compound  space group  functional  ΔE_ads of undissociated NH₃ at the r²SCAN level [eV]
Nb₂MoB₂(201) surface  P4/mbm  r2SCAN  -1.14